formula, case, method, remark, r_min(Ag-Ag) within the cluster [angstrom], shortest interatomic distance to F in the surface [angstrom], overall charge state of the cluster from Bader charge analysis [e], Hirshfeld net spin population N↑ − N↓ of the cluster [Bohr magnetons], adhesion energy relative to the free cluster frozen in its supported geometry (positive = bound) [eV]
4-atom Ag cluster on the TiN(111) surface terminated with a monolayer of F substituting for the next N layer, lowest-energy structure lying parallel to the surface, r2SCAN+rVV10, an idealized termination; the flat form isn't level, 2.59, 2.65, 0.24, 0.0, 0.71